crystal	symmetry	system	functional	remark	result
a single Mo adatom at an A step (with a square microfacet) of Al(111)	-	-	transition-state theory on r²SCAN+rVV10	this method missed its lab check on barriers; the adatom is metastable, as it's lower once it enters or rearranges the surface	Γ_hop per path on the terrace at 25 °C 2.5e+10 s⁻¹; Γ_hop per path on the terrace at 100 °C 6.9e+10 s⁻¹
HCHO* → HCO* + H* on Ru(0001) precovered with 5.9 CH3/nm²	-	lateral cell area: 1.02 nm²	harmonic transition-state theory on r²SCAN+rVV10//rev-vdW-DF2	the same calculation in rev-vdW-DF2 missed its lab check on clean surfaces' barriers; an adsorbed state may be short-lived	300 °C reverse rate constant per site at unit coverages, log10(k/s⁻¹) 6.8
elementary step cyclo[CCHCHCHCH]* + O* -> cyclo[CCCHCHCH]* + OH* on the Ir(100) surface	-	-	harmonic transition-state theory on r²SCAN+rVV10//rev-vdW-DF2	the same calculation in rev-vdW-DF2 missed its lab check on barriers	log10 k_fwd (s⁻¹ per site, unit coverages) at 200 °C 2.8; log10 k_fwd (s⁻¹ per site, unit coverages) at 300 °C 4.5; log10 k_fwd (s⁻¹ per site, unit coverages) at 400 °C 5.7; 300 °C reverse rate constant per site at unit coverages, log10(k/s⁻¹) 2.9
wurtzite Zn0.67Mg0.33O doped with Al (8.33% of cation sites), charge-compensated by cation vacancies (4.17% of cation sites)	-	no applied stress, one quasirandom Zn26Mg16Al4O48 supercell, lowest-energy route found for polarity inversion of 48 f.u., path unconstrained	DFT-LDA	not checked against measurements	switching barrier Eb 18.3 meV per formula unit
gas-phase reaction HfCpCl3 + cyclo[CH2SiH2CH2SiH2] → Hf(CH2SiH2CH2SiH2(cyclo[CHCHCHCHCH]))Cl3	-	second reactant: a molecular model of a carbosilane ring of two Si; surface modeled: a low-k organosilicate	transition-state theory with Eckart tunneling on ωB97M-V//ωB97X-D3(BJ)	not checked against measurements; another of the model's groups binds in the highest saddle, which may lie too low	log₁₀ reaction probability per collision (100 °C, high-pressure limit) -35.8; log₁₀ reaction probability per collision (200 °C, high-pressure limit) -29.7; log₁₀ reaction probability per collision (300 °C, high-pressure limit) -25.7; log₁₀ reaction probability per collision (400 °C, high-pressure limit) -22.8
Rh(MeCp)(chd) adsorbed on Rh(111) precovered with 5.7 NH per nm²	-	1.57 nm² cell, chd: 1,3-cyclohexadiene	r²SCAN+rVV10//rev-vdW-DF2	the same calculation in rev-vdW-DF2 missed its lab check on clean surfaces; the slab's lower magnetic state isn't used	energy of adsorption (negative = exothermic) -1.05 eV
3C-SiC	-	pair made of a boron dopant on a carbon site and a vacant carbon site, polytype 3C, defect charge 0, total spin 1/2, point group close to Cs	r²SCAN on HSE06 geometries	-	net unpaired spin on all boron atoms combined 0.00 electrons; net unpaired spin on all carbon atoms combined 0.30 electrons; net unpaired spin on all silicon atoms combined 0.69 electrons
surface reaction of adsorbed SiH4 with adsorbed F, giving adsorbed SiH3 and HF, on Si-terminated tetragonal WSi2(112) carrying 16.9 pre-adsorbed F per nm²	-	lateral cell area: 1.24 nm²	optB88-vdW//rev-vdW-DF2	the same calculation in rev-vdW-DF2 missed its lab check on clean surfaces' barriers; the layer has a lower arrangement that the search missed; the surface itself rearranges; the layer rearranges into a higher form than its reference, and a lower one may exist; may include a further rebuilding of the surface	transition-state energy relative to that on the clean surface, both referenced to the gas phase 1.53 eV
interstitial O near the interface of amorphous HfO2 on amorphous In2O3	-	6.9 Å into the amorphous In2O3 from interface 1, bonded to 2 O at charge +2, bonded to 4 In at charge -2	TASK	one site in one model; shallow levels aren't counted; its depth differs with its charge	stable charge state q at EF = EV (amorphous In2O3) 2 e; stable charge state at the CBM of amorphous In2O3 -2 e
GaAs(111)B-2×2 free of foreign adsorbates	-	reaction AsH2C(CH3)3(g) → AsHC(CH3)3* + H* (dissociative adsorption) at two atoms of one trimer (bare As and bare As), lateral cell area of 1.66 nm²	r²SCAN+rVV10	-	change in activation energy on including ZPE, with the adsorbed state as the initial state -0.09 eV; ΔE_ZPE of the TS with respect to the separated reactants -0.08 eV; change in the pre-reaction adsorption energy on including ZPE 0.00 eV; change in the product's energy relative to the separated reactants on including ZPE -0.01 eV
alpha-Al2O3	-	pair made of a hafnium dopant on an aluminum site and an yttrium dopant on an aluminum site, charge 0, spin 1/2, about C3 symmetry, nucleus: O with 3 Al at 1.84 to 1.98 Å and 1 Hf at 2.04 Å, 2.04 Å from the atom with the most spin, mean of 3 alike	PBEsol on HSE06 geometries	-	¹⁷O hyperfine coupling (Axx + Ayy + Azz)/3 1.48 MHz; axial component of the ¹⁷O hyperfine tensor, (A∥ − A_iso)/2 -2.44 MHz; spin density integrated over the atom's Voronoi cell 0.030 electrons
C1 Ta1	Fm-3m, No. 225	one Br atom captured by the Ta monovacancy, Br coordinated by 5 Ta and 9 C, host C displaced from the lattice sites	RPBE on rescaled r²SCAN geometries	not checked against measurements; the small cell strains the interstitial, raising its energy	binding energy Eb between the vacancy and the Br interstitial (zero-point vibrations omitted, positive if binding is favourable) 5.00 eV; vacancy trap binding energy for the bromine interstitial (attraction positive, r2SCAN ZPVE included) 5.00 eV
isolated Ni adatom on O-covered Mo(110) (0.5 ML O in threefold hollows, 2×1 structure)	-	with any surface reaction taken into account	RPBE	the same calculation in r2SCAN+rVV10 missed its lab check; it reacts with the surface, and a lower structure may well be missing	energy required to remove the adatom from the surface to vacuum as a free atom 3.16 eV
amorphous In-Zn oxide (In:Zn = 2:1)	-	O atom (bonded to 3 In and 1 Zn; 2.73 Å from the defect) at an O vacancy with one H 3.8 Å away (charge -1; as H on metal; the missing O was bonded to 3 In and 1 Zn; the metals nearest to the vacant site are Zn at 1.8 Å, In at 1.8 Å, In at 2.2 Å, Zn at 2.9 Å and In at 3.2 Å)	LAK on r²SCAN geometries	such values missed their lab check; a learned potential made the glass; it may ionize in a larger cell; metals trap two of the electrons, and in HSE06 such forms are almost never as stable as charge +1	¹⁷O quadrupolar coupling constant C_Q -2.15 MHz
SiO2	P41212	α-cristobalite structure, in tension along [110], other stresses relaxed	RPBE	past the peak, where the crystal may have given way; past the first instability in r2SCAN	tensile stress (true) at 50% extension 41.7 GPa
O vacancy near the interface of SiO2 on both polar faces of 4H-SiC	-	3.1 Å into the amorphous SiO2 from interface 1, the Si face, (0001), of 4H-SiC against SiO2, total charge 0, reaction: Si-Si + NH3 → Si-NH2 + H-Si	r²SCAN+rVV10	one path at one site in one model; the bonds that change differ from those named; an end point may not be fully relaxed; the reactants have a lower arrangement; not checked against measurements	ΔE‡ (forward) 1.09 eV
a shorted capacitor of wurtzite Al0.67Sc0.33N (0001) between Ru(0001) electrodes	-	8 cation planes thick, ordered alloy with zigzag chains of the rarer cation, hcp Ru strained to fit the film, abrupt single-domain model, with 1 N added for each outermost cation at its top interface, polarized away from the top interface	PBEsol on r²SCAN+rVV10 geometries	not checked against measurements	out-of-plane E-field in the film (negative if depolarizing) -4.5 MV/cm
ScCl2I + HI → ScClI2 + HCl (gas-phase protonolysis)	-	-	r²SCAN-D4//ωB97X-D3(BJ)	the same calculation in ωB97M-V missed its lab check on transition metals' reaction enthalpies	heat of reaction ΔH at 298 K 11.6 kJ/mol
amorphous InGaZnO_x (In/Ga/Zn molar ratio 2/1/2)	-	O atom (bonded to 1 In, 1 Ga and 1 Zn; to 1 In, 1 Ga and 2 Zn without the defect; 3.64 Å from the defect) at interstitial H (charge -1; as a hydroxyl; nearest metals Zn at 2.6 Å, Zn at 2.7 Å, In at 2.7 Å, Ga at 3.0 Å and Zn at 3.2 Å)	r2SCAN meta-GGA	not checked against measurements; a learned potential made the glass; it may ionize in a larger cell; metals trap two of the electrons, and in HSE06 such forms are almost never as stable as charge +1; includes a lasting rearrangement of the glass; without the cell's charged background, about 0.2 eV higher per unit of positive charge; with the core hole its sign may differ	O 1s XPS binding energy shift (initial-state approximation) referenced to the mean of all O sites in the defect-free film 0.01 eV; O 1s binding energy shift in the initial-state approximation, relative to the same atom without the defect -0.38 eV
interface-adjacent O vacancy for o-HfO2(100) on a-SiO2	-	5.0 Å into the amorphous SiO2 from interface 1, total charge 0, reaction: Si-Si + a free H atom → Si• + H-Si, or a bridge of H	r²SCAN+rVV10	one path at one site in one model; an end point may not be fully relaxed; may include a change elsewhere in the stack; the start is hardly a minimum; not checked against measurements	initial-state total energy relative to the neutral site and atomic H in vacuum -0.14 eV
CoCp(CO)2 adsorbed on hydroxylated β-Ga2O3(010), with 5.8 terminal OH and 5.8 bridging OH per nm²	-	coverage 0.73 per nm², intact	r²SCAN+rVV10	-	q_ads (Bader, net) 0.00 e; E_vac(after adsorption) − E_vac(before adsorption) -0.28 eV
O interstitial near the amorphous ZrO2/amorphous Al2O3 interface	-	0.9 Å from interface 1 in a-Al2O3, coordinated by 2 Al and 1 Zr in the +2 charge state and by 3 Al in the -2 charge state	HSE06 hybrid DFT	one site in one model; the defect moves or rebonds away from this site	total spin moment in charge state +2 0.00 Bohr magnetons; shortest bond distance from the O atom, to a neighbouring Al, charge state +2 1.747 Å; intrinsic atomic orbital charge, O atom, q = +2 -0.83 e
hydroxylated hexagonal La2O3(0001) (10.0 OH nm⁻²)	-	reaction OH* + phenol → OPh* + H2O (surface group's replacement), lateral cell area of 1.20 nm²	r²SCAN+rVV10	the product isn't quite the equation's	length of the newly formed La-O bond in the product 2.56 Å; length of the newly formed H-O bond in the product 0.96 Å
(0001)-oriented beta-Si3N4 with surface concentrations of 6.0 NH2/nm2 and 6.0 NH/nm2	-	reaction N-Ti(NMe2)3* + NH3 + NH3 → N-Ti(NH2)(NMe2)2* + HNMe2 + NH3 (co-reactant's ligand exchange; following N-H* + Ti(NMe2)4 → N-Ti(NMe2)3* + HNMe2; the grafted Ti is bonded to one NH of the surface), lateral cell size 1.50 nm²	HSE06-D3(BJ)//r²SCAN+rVV10 with a ωB97M-V cluster correction	r2SCAN+rVV10 missed its lab check on barriers	energy barrier relative to the adsorbed reactants 1.01 eV; TS energy relative to isolated reactants 0.38 eV; activation barrier for the reverse reaction, starting from the adsorbed products 0.66 eV; overall Ea (max. rise from any state to a later state, incl. desorption) 1.01 eV